- VPd in No. 129: r2SCAN+D3(BJ)+SOC volume 14 Å^3/atom